Crystal, Space group, Theory, Remark, ΔEf [eV per atom]
ordered CdSe0.25Te0.75, #115, DFT-r2SCAN, -, -0.61
ScZrCu2, #99, MS-B86bl, -, -0.12
ordered Cd0.4Hg0.6S0.2Te0.8, #160, r2SCAN+rVV10, doubtful: it includes the strain energy of another functional's geometry, -0.32
ordered Cd0.8Hg0.2S0.2Te0.8, #160, DFT-PBEsol, -, -0.36
MgSrZn2O4, #121, DFT-r2SCAN, -, -2.23
YSc3Ga2N6, #10, DFT-r2SCAN, -, -1.36
Ta5VC6, P-3m1, DFT-PBEsol, -, -0.64
YAu2Ga2, I4/mmm, DFT-PBEsol, -, -0.63